Calculated properties

YCoGe2 (space group Cmcm, No. 63), r²SCAN meta-GGA geometry, axes labelled b, a, c from longest to shortest | r²SCAN + spin-orbit coupling | average carrier speed at the Fermi level 5.92 ×10⁵ m/s
Si at the coincidence interface of Rh(111) with bcc Ta(110), interface of 6:5 surface cells, lattices rotated 19.5° relative to each other, Ta strain components -0.4% and -2.4%, one Rh atom per 0.75 nm² replaced by the solute at 1.2 Å from the interface | r2SCAN meta-GGA (remark: not checked against measurements; an idealized interface, with no sites tried inside the Ta) | energy of the segregated solute minus that of the solute on a substitutional site in bulk Rh 0.00 eV
adsorption structure of HfBr4 on bare, non-hydroxylated m-WO3(001), adsorbed without dissociation, 0.92/nm² | rev-vdW-DF2//r²SCAN+rVV10 (remark: not checked against measurements) | binding energy to the surface (negative if bound) -1.32 eV
otherwise H-covered Ge(110), band of the Ge-H stretch of GeH bonded to four Ge (one mode per cell) at the reacting site after the step GeH3* → GeH* + H2(g) (at two bonded surface atoms (Ge-GeH3 and Ge-H)), 1.4 nm² cell | DFT (PBEsol) (remark: the product may have lower forms) | harmonic frequency 1964 cm⁻¹
one Ru atom on free-standing single-layer h-BN with a tetravacancy (one N and its three neighbours) where O replaces each of the 6 rim atoms | rev-vdW-DF2 on r²SCAN+rVV10 geometries (remark: the same calculation in r2SCAN+rVV10 missed its lab check) | binding energy at the most stable site, relative to the free atom (positive = bound) 0.95 eV | energy at the most stable site relative to an adatom on the pristine sheet 0.20 eV
amorphous HfO2 with 6.7 OH per nm², reaction O-H* + Ru(tmm)(CO)3 → O-Ru(CO)3(tmm·H)* (Ru(tmm)(CO)3 = tricarbonyl(trimethylenemethane)ruthenium) at a full inhibitor layer of 3-hexyne (bound by hexyne + H* → C6H11*; 2.5 per nm²), 1.19 nm² cell, gas at 10 Pa | transition-state theory on r²SCAN+rVV10 (remark: not checked against measurements; one patch of a glass that a learned potential made; the product can fall back, so it assumes a further step that takes 1 s; with estimated vibrations) | log10 of the net rate per site in s⁻¹ at 150 °C, ignoring competing reactions -26.5 | log10 of the net rate per site in s⁻¹ at 250 °C, ignoring competing reactions -22.6 | log10 of the net rate per site in s⁻¹ at 350 °C, ignoring competing reactions -21.3
Ca-Zr co-doped wurtzite AlN with 16.7% Ca and 16.7% Zr on the cation sites, (0001) film, +1% biaxial strain, one Al32Ca8Zr8N48 SQS | r²SCAN+rVV10 | effective coordination of N atoms 3.5 | average first-shell bond length of N 1.956 angstrom
Mo in place of one Si atom in the top plane of the Si-terminated PtSi(011) surface, axes b < a < c, Mo relaxes off the site | BEEF-vdW on rescaled rev-vdW-DF2 geometries (remark: the same calculation in rev-vdW-DF2 missed its lab check on pure metals) | energy to replace one silicon atom with molybdenum using the elemental solids as reservoirs 2.64 eV | segregation energy ΔE_seg referenced to a like site 5.1 Å beneath the surface (negative values favour this site) -0.42 eV
clean Pt(111) surface, acetic acid adsorbed, 1.07 nm² supercell, gas pressure 10 Pa | transition-state theory on r²SCAN+rVV10 (remark: its electronic state is in doubt) | log10 of the equilibrium fractional coverage by the intact molecule at 250 °C, ignoring reactions -4.3
α-cristobalite SiO2(101) slab with single (Q3) silanols at a coverage of 4.9 nm⁻², In atom (in Cl3HHfInO2; bonded to 2 O, and to 2 O of the surface) of the adsorbed product of the step In-O-H* + HfCl4 → In-O-HfCl3* + HCl (earlier: InMe3 binds at O-H and loses Me as CH4, then H2O replaces the grafted group's Me with OH, releasing CH4 (twice)), adsorbed at a surface density of 0.61 × 10¹⁴ per cm² | PBEsol ΔSCF on r²SCAN+rVV10 geometries (remark: not checked against measurements; the product may have lower forms) | In 3d5/2 BE shift (ref. In with 3 C neighbors in InMe3 gas) 0.87 eV
rhodium aluminide (space group Pm-3m, No. 221), randomly placed Al vacancies, 11.8 defects per 100 lattice sites, i.e. 24% of the Al sublattice | LDA on PBEsol geometries | density of states at the Fermi level 0.43 states/(eV atom)
one hydrogen atom at an oxygen vacancy site in a-InGaZnO4 (cooling rate of 270 K/ps), charge state 0, H bonded to Ga (1.56 Å), closest O 2.76 Å away from H | r2SCAN meta-GGA (remark: a learned potential made the glass) | Bader charge of the hydrogen atom -0.41 e
gaseous FeCl2, name: iron dichloride | ωB97M-V without VV10//ωB97X-D3(BJ) | μ 0.00 D
carbon (space group Fd-3m, No. 227), C–C defect pair (C_i–C_i), charge 0, atom: C with 3 C at 1.29 to 1.40 Å, part of the defect | r²SCAN ΔSCF (remark: such values missed their lab check) | E_B(C 1s) − E_B(C 1s, perfect crystal) -2.44 eV | initial-state C 1s binding-energy shift with respect to the pristine crystal -2.34 eV | final-state contribution to the C 1s core-level shift relative to the perfect crystal -0.10 eV
the reaction N2H4* → 2 NH2* on Rh(111) precovered with 3.0 CH2CHCH2 per nm², 1.01 nm² cell | optB88-vdW//rev-vdW-DF2 (remark: the same calculation in rev-vdW-DF2 missed its lab check on clean surfaces' barriers) | forward activation barrier from the adsorbed reactant 0.33 eV | reverse barrier height, E_b,rev, from products at infinite separation on the surface 1.72 eV | change in transition-state energy from the clean surface, with both energies relative to the gas 0.49 eV
vitreous Hf2Si2O5N2, reaction Hf-O + HF → Hf-F + H-O of one molecule with one Hf-O bond, at one 1.89 Å bond picked as typical, with the attacked Hf bonded to 3 O and 2 N, and the leaving O to 1 Si and 1 Hf at an angle of 157° to the bond | r²SCAN+rVV10 (remark: a learned potential made the glass) | ΔE_ZPE (free gas + empty glass → pre-reactive complex) 0.07 eV
amorphous Al2O3 with 7.2 F per nm², O atom (bonded to C) of intact adsorbed CoCp(CO)2, coverage 0.90 per nm² | r²SCAN on r²SCAN+rVV10 geometries (remark: one small patch, and a learned potential made the glass; the surface is metastable, as it has a lower form; a bond of the surface opens) | net Bader charge of the oxygen atom in the ground state -1.15 e | net Bader charge of the core-ionized oxygen atom, core-hole charge included -0.68 e | ΔN_Bader of the adsorbate (core-hole state minus ground state, overestimates charge transfer) 0.06
zirconium silicate (space group I4_1/amd, No. 141), Gd-for-Si substitution (GdSi) | HSE06 hybrid DFT (remark: the host's gap may be too narrow; not checked against measurements; 4f levels left out) | (+/2+) charge transition level above the VBM 1.34 eV | (+/2+) charge transition level below the CBM 5.11 eV
LiCu2Si (space group Fm-3m, No. 225), structure optimized with r2SCAN | LAK + Boltzmann transport with a constant relaxation time (remark: the same calculation in r2SCAN missed its lab check on Hall coefficients for a constant mean free path) | weak-field ordinary Hall coefficient at 295 K 1.37 ×10⁻¹⁰ m³/C
clean W(100) surface, one impact of a neutral 25 eV He atom, projectile launched perpendicular to the surface, aimed to miss one top-layer tungsten atom by 1.29 Å and another by 1.64 Å, 0 K target, depths taken from the highest host atom, negative above it | r²SCAN molecular dynamics (remark: one trajectory, not a mean) | projectile depth at 0.4 fs -3.27 angstrom | projectile depth at 2.3 fs -2.62 angstrom | projectile depth at 4.1 fs -1.97 angstrom | projectile depth at 6 fs -1.32 angstrom | projectile depth at 8 fs -0.68 angstrom | projectile depth at 10.2 fs -0.04 angstrom
one Ir atom on free-standing monolayer 1H-WS2 with one W vacancy | r²SCAN+rVV10 (remark: not checked against measurements; a lower path may be missing; leaving the opening costs more) | through-sheet diffusion barrier from where the atom lands 0.31 eV
amorphous In-Ga mixed oxide with a molar In-to-Ga ratio of 3:1, In atom (neighbours O at 2.02, 2.11, 2.12 and 2.18 Å; nearest metal Ga at 3.12 Å; 2.41 Å from the defect) at an O vacancy (charge +1; the missing O was bonded to 3 In; nearest metals In at 2.1 Å, In at 2.3 Å, In at 2.4 Å, In at 2.8 Å and Ga at 3.7 Å) | LAK on r²SCAN geometries (remark: a learned potential made the glass; it may ionize in a larger cell; this form is never the stable one in HSE06) | N_s↑ − N_s↓ in the atom's PAW sphere 0.012 electrons | p-projected spin density integrated over the atomic PAW sphere 0.006 electrons | on-site d spin population (PAW sphere) 0.004 electrons
bare Co(0001) surface, ordered monolayer of the thiol C8H18S (R-SH → RS* + ½ H2, R = octyl) | r²SCAN+rVV10 on rev-vdW-DF2 geometries (remark: this kind of calculation missed its lab check) | energetically most favorable coverage on a per-molecule basis (out of 3.81, 4.76 and 5.44) 5.44 molecules/nm²
TiN(111) with a complete O monolayer at the would-be N positions and 1/3 ML of H bound to O, surface Ti atom (bonded to H and 3 O, and to 2 Cl and Mo of the adsorbate; 0.8 Å above the adsorbate-free surface's top heavy atom) beside intact adsorbed MoCl5, adsorbed at a surface density of 1.08 × 10¹⁴ per cm² | PBEsol ΔSCF on r²SCAN+rVV10 geometries (remark: its lab check passed, but had no case like this; an idealized termination; may be in another magnetic state; a bond of the surface opens; may include a change of magnetic state) | Ti 2p3/2 chemical shift referenced to the substrate's own Ti 2p3/2 line 0.30 eV